ωB97M-V/SMD//B3LYP-D4 gives the silicon nitride wet-etch step in which water, aided by NH3, cleaves the Si-N bond of the model cluster Si(OH)3-NHSi(OH)3 in aqueous solution (with 3 extra explicit water molecules and 1 M etchant, via an associative route) (remark: this method missed its lab check) a Gibbs free energy of the product complex relative to the separated reactants at 25 °C of -14.9 kJ mol⁻¹. r2SCAN-D4/SMD//B3LYP-D4 predicts that the water-induced splitting of the Si–N linkage of Si(OH)3-NHSi(NH2)3 (a molecular model of silicon nitride) in aqueous media (extra explicit H2O: 3, medium: pure water, mechanism: associative) (remark: this method missed its lab check) has a Gibbs free energy of the product complex relative to the separated reactants at 25 °C of -34.1 kJ mol⁻¹. LC-ωPBE-D3(BJ)/SMD//B3LYP-D4 gives Si–H cleavage through NH3-assisted water attack on Si(OH)3-H in aqueous solution (with 3 extra explicit water molecules and 1 M etchant, via an associative route) (remark: this method missed its lab check) a Gibbs free energy of the product complex relative to the separated reactants at 25 °C of -56.7 kJ mol⁻¹. LC-ωPBE-D3(BJ)/SMD//B3LYP-D4 predicts that cleavage of the In-O bond of an In(OH)2(H2O)-OSn(OH)3 model cluster (oxide of In, Ga, Zn or Sn, e.g. IGZO, ITO) by the anion HF2⁻ in water (1 M etchant, 3 more waters treated explicitly, bond from the metal to the incoming group forms first) (remark: this method missed its lab check; includes the metal's uptake of water; the metal may hold too few waters; forms with a further bridge, which can be much lower, were left out) has a Gibbs free energy of the product complex relative to the separated reactants at 25 °C of -110.7 kJ mol⁻¹. r2SCAN-D4/SMD//B3LYP-D4 gives the aqueous cleavage of the Si-Ge bond of SiH2(GeH3)-GeH3 (a cluster model of SiGe) by F⁻ (6 further explicit waters, etchant at 1 mol/L, associative path) (remark: this method missed its lab check) a Gibbs free energy of the product complex relative to the separated reactants at 25 °C of -10.7 kJ mol⁻¹. r2SCAN-D4/SMD//B3LYP-D4 predicts that the aqueous cleavage of the Si-Ge bond of SiH-Ge at a corner of a ten-atom cage cut from silicon and capped with H, as on a (111) face, with Si elsewhere (a cluster model of SiGe) by F⁻ (3 further explicit waters, etchant at 1 mol/L, associative path) (remark: this method missed its lab check) has a Gibbs free energy of the product complex relative to the separated reactants at 25 °C of 20.4 kJ mol⁻¹. r2SCAN-D4/SMD//B3LYP-D4 predicts that the aqueous cleavage of the Zr-N bond of ZrF3-NHZr(OH)3 (a cluster model of the oxidised surface of a nitride of Zr) by H2O2 (keeping its O-O bond) (3 further explicit waters, etchant at 1 mol/L, a path on which the metal first binds the new group) (remark: this method missed its lab check; includes the metal's uptake of water; the metal may hold too few waters; forms with a further bridge, which can be much lower, were left out) has a Gibbs free energy of the product complex relative to the separated reactants at 25 °C of -247.1 kJ mol⁻¹. PBE0-D3(BJ)/SMD//B3LYP-D4 gives the aqueous cleavage of the Si-O bond of SiF3-OAl(OH)3⁻ (a cluster model of a silicate of Al) by acid hydrolysis with H3O⁺ (with 3 extra explicit water molecules and 1 M etchant, via an associative route) (remark: this method missed its lab check; includes the metal's uptake of water; the metal may hold too few waters; forms with a further bridge, which can be much lower, were left out) a Gibbs free energy of the product complex relative to the separated reactants at 25 °C of 5.8 kJ mol⁻¹. ωB97M-V/SMD//B3LYP-D4 gives the aqueous cleavage of the Si-Ge bond of Si(OH)3-Ge(SiH3)3 (a cluster model of SiGe) by HF (3 further explicit waters, etchant at 1 mol/L, associative path) (remark: this method missed its lab check) a Gibbs free energy of the product complex relative to the separated reactants at 25 °C of -90.2 kJ mol⁻¹. ωB97M-V/C-PCM//B3LYP-D4 gives Al–As bond scission in AlCl2(H2O)-AsH2, a molecular model of AlAs, via acidic hydrolysis with H3O⁺ in water (3 more waters included explicitly, 1 mol dm⁻³ etchant, proceeds by hydrolysis) (remark: this method missed its lab check; includes the metal's uptake of water; the metal may hold too few waters) a Gibbs free energy of the product complex relative to the separated reactants at 25 °C of -97.9 kJ mol⁻¹. ωB97M-V/C-PCM//B3LYP-D4 predicts that aqueous-phase hydrolytic Si–F bond scission facilitated by HF in the SiH(SiH3)2–F cluster representing a halogen-etched Si surface (3 additional explicit water molecules, 1 M etchant, direct pathway without adduct formation) (remark: this method missed its lab check) has a Gibbs free energy of the product complex relative to the separated reactants at 25 °C of 49.7 kJ mol⁻¹. ωB97M-V/SMD//B3LYP-D4 gives Zr–O bond cleavage in Zr(OH)F2-OZr(OH)3 (a cluster model of ZrO2) by HF2⁻ in aqueous solution (1 M etchant, 3 more waters treated explicitly, bond from the metal to the incoming group forms first) (remark: this method missed its lab check; includes the metal's uptake of water; the metal may hold too few waters; forms with a further bridge, which can be much lower, were left out) a Gibbs free energy of the product complex relative to the separated reactants at 25 °C of -157.7 kJ mol⁻¹. ωB97M-V/SMD//B3LYP-D4 predicts that Si–O scission by 2 HF(aq) in the Si(OSiH3)3-OSiH3 cluster representing SiO2 (with 3 extra water molecules treated explicitly, 1 mol L⁻¹ preassembled etchant, via an associative pathway) (remark: this method missed its lab check) has a Gibbs free energy of the product complex relative to the separated reactants at 25 °C of 31.5 kJ mol⁻¹. LC-ωPBE-D3(BJ)/SMD//B3LYP-D4 gives the aqueous Si-Si cleavage reaction between HF and the Si(OH)3-SiH2F cluster model of silicon (with 3 extra explicit water molecules and 1 M etchant, via an associative route) (remark: this method missed its lab check) a Gibbs free energy of the product complex relative to the separated reactants at 25 °C of -110.6 kJ mol⁻¹. ωB97M-V/SMD//B3LYP-D4 predicts that the silicon nitride wet-etch step in which aqueous HF with HCl breaks the Si-N bond of the model cluster Si(NH2)(OH)2-N(SiH3)2 (with 3 extra water molecules treated explicitly, 1 mol L⁻¹ preassembled etchant, via an associative pathway) (remark: this method missed its lab check) has a Gibbs free energy of the product complex relative to the separated reactants at 25 °C of -88.1 kJ mol⁻¹. LC-ωPBE-D3(BJ)/SMD//B3LYP-D4 predicts that Ga–O bond cleavage in Ga(OH)F(H2O)-OGa(OH)2(H2O) (a cluster model of Ga2O3) by HF2⁻ in aqueous solution (1 M etchant, 3 more waters treated explicitly, bond from the metal to the incoming group forms first) (remark: this method missed its lab check; includes the metal's uptake of water; the metal may hold too few waters; forms with a further bridge, which can be much lower, were left out) has a Gibbs free energy of the product complex relative to the separated reactants at 25 °C of -29.2 kJ mol⁻¹. PBE0-D3(BJ)/SMD//B3LYP-D4 gives Si-Si bond cleavage in Si(SiH3)(OH)2-SiH3 (a cluster model of silicon) by F⁻ in aqueous solution (no explicit water beyond the model, etchant concentration 1 mol·L⁻¹, associative mechanism) (remark: this method missed its lab check; with so few waters the separated reactants lie too high, so the etchant seems too reactive) a Gibbs free energy of the product complex relative to the separated reactants at 25 °C of -123.3 kJ mol⁻¹. ωB97M-V/C-PCM//B3LYP-D4 gives the aqueous cleavage of the Si-Si bond of Si(OH)3-SiH2F (a cluster model of silicon) by water (3 further explicit waters, in pure water, associative path) (remark: this method missed its lab check) a Gibbs free energy of the product complex relative to the separated reactants at 25 °C of -108.5 kJ mol⁻¹. r2SCAN-D4/SMD//B3LYP-D4 predicts that the Sn-O bond scission of Sn(OH)3-OSi(OH)3 by water in aqueous solution, as a cluster model of Sn silicate (3 extra explicit H2O, pure water, hydrolysis reaction) (remark: this method missed its lab check; includes the metal's uptake of water; the metal may hold too few waters; forms with a further bridge, which can be much lower, were left out) has a Gibbs free energy of the product complex relative to the separated reactants at 25 °C of -40.2 kJ mol⁻¹. ωB97M-V/C-PCM//B3LYP-D4 predicts that HF-induced Ga–O bond scission in Ga(OH)2(H2O)-OSi(OH)3 (a cluster representing gallium silicate) in water (1 M etchant, 3 more waters treated explicitly, bond from the metal to the incoming group forms first) (remark: this method missed its lab check; includes the metal's uptake of water; the metal may hold too few waters; forms with a further bridge, which can be much lower, were left out) has a Gibbs free energy of the product complex relative to the separated reactants at 25 °C of -25.4 kJ mol⁻¹. ωB97M-V/SMD//B3LYP-D4 predicts that the reaction of Si(OH)F2–OSiH3 (model compound for SiO2) with H3PO4 and the H3O⁺ ion that cleaves the Si–O linkage in water (with 3 extra water molecules treated explicitly, 1 mol L⁻¹ preassembled etchant, via an associative pathway) (remark: this method missed its lab check) has a Gibbs free energy of the product complex relative to the separated reactants at 25 °C of 47.6 kJ mol⁻¹. PBE0-D3(BJ)/SMD//B3LYP-D4 gives aqueous-phase scission of the silicon–oxygen bond in SiF3-OSiH3 (a molecular model for SiO2) by HF (with 2 extra explicit water molecules and 1 M etchant, via an associative route) (remark: this method missed its lab check) a Gibbs free energy of the product complex relative to the separated reactants at 25 °C of 22.4 kJ mol⁻¹. r2SCAN-D4/SMD//B3LYP-D4 gives aqueous-phase scission of the silicon–oxygen bond in Si(OH)2F-OSiH3 (a molecular model for SiO2) by H3PO4 (with 6 extra explicit water molecules and 1 M etchant, via an associative route) (remark: this method missed its lab check) a Gibbs free energy of the product complex relative to the separated reactants at 25 °C of 20.2 kJ mol⁻¹. LC-ωPBE-D3(BJ)/SMD//B3LYP-D4 gives Si–Si bond rupture in aqueous medium with OH⁻ as the etching species (silicon represented by the cluster SiH(SiH3)2–SiH3) (with 2 extra explicit water molecules and 1 M etchant, via an associative route) (remark: this method missed its lab check) a Gibbs free energy of the product complex relative to the separated reactants at 25 °C of -48.8 kJ mol⁻¹. r2SCAN-D4/SMD//B3LYP-D4 gives Ta–O bond cleavage in TaO(OH)2-OTaO(OH)2 (a cluster model of Ta2O5) by H2PO4⁻ in aqueous solution (1 M etchant, 3 more waters treated explicitly, bond from the metal to the incoming group forms first) (remark: this method missed its lab check; includes the metal's uptake of water; the metal may hold too few waters; forms with a further bridge, which can be much lower, were left out) a Gibbs free energy of the product complex relative to the separated reactants at 25 °C of -83.6 kJ mol⁻¹. ωB97M-V/SMD//B3LYP-D4 predicts that aqueous-phase scission of the titanium–oxygen bond in TiF3-OTi(OH)3 (a molecular model for TiO2) by H3PO4 (1 M etchant, 3 more waters treated explicitly, bond from the metal to the incoming group forms first) (remark: this method missed its lab check; includes the metal's uptake of water; the metal may hold too few waters; forms with a further bridge, which can be much lower, were left out) has a Gibbs free energy of the product complex relative to the separated reactants at 25 °C of -30.3 kJ mol⁻¹. r2SCAN-D4/SMD//B3LYP-D4 predicts that aqueous-phase scission of the silicon–oxygen bond in Si(OH)2F-OSi(OH)3 (a molecular model for SiO2) by HF (with 6 extra explicit water molecules and 1 M etchant, via an associative route) (remark: this method missed its lab check) has a Gibbs free energy of the product complex relative to the separated reactants at 25 °C of 3.2 kJ mol⁻¹. r2SCAN-D4/SMD//B3LYP-D4 gives the aqueous cleavage of the Ta-O bond of TaO(OH)2-OTaO(OH)2 (a cluster model of Ta2O5) by F⁻ (6 further explicit waters, etchant at 1 mol/L, a path on which the metal first binds the new group) (remark: this method missed its lab check; includes the metal's uptake of water; the metal may hold too few waters; forms with a further bridge, which can be much lower, were left out) a Gibbs free energy of the product complex relative to the separated reactants at 25 °C of -103.7 kJ mol⁻¹. PBE0-D3(BJ)/SMD//B3LYP-D4 gives the aqueous-phase reaction of H2O with GeF3-GeH3 (Ge cluster model) that breaks the Ge-Ge bond (extra explicit H2O: 3, medium: pure water, mechanism: associative) (remark: this method missed its lab check) a Gibbs free energy of the product complex relative to the separated reactants at 25 °C of 38.7 kJ mol⁻¹. PBE0-D3(BJ)/SMD//B3LYP-D4 gives wet etching of the Si-O bond of Si(OH)3-OAl(OH)3⁻ by OH⁻ (cluster model of a silicate of Al) (with 3 extra explicit water molecules and 1 M etchant, via an associative route) (remark: this method missed its lab check; continuum solvation is poor at so high a charge; includes the metal's uptake of water; the metal may hold too few waters; forms with a further bridge, which can be much lower, were left out) a Gibbs free energy of the product complex relative to the separated reactants at 25 °C of 9.0 kJ mol⁻¹. LC-ωPBE-D3(BJ)/SMD//B3LYP-D4 predicts that aqueous Zr–N bond cleavage by H2O2 (O–O bond intact) in the ZrF3-NH2 cluster model of an oxidized zirconium nitride surface (1 M etchant, 3 more waters treated explicitly, bond from the metal to the incoming group forms first) (remark: this method missed its lab check; includes the metal's uptake of water; the metal may hold too few waters) has a Gibbs free energy of the product complex relative to the separated reactants at 25 °C of -160.9 kJ mol⁻¹. PBE0-D3(BJ)/SMD//B3LYP-D4 predicts that the Si-N cleavage reaction in the SiN_x wet etch by aqueous H3PO4 (model cluster Si(NH2)2(OH)-NHSiH3) (with 6 extra explicit water molecules and 1 M etchant, via an associative route) (remark: this method missed its lab check) has a Gibbs free energy of the product complex relative to the separated reactants at 25 °C of -94.3 kJ mol⁻¹.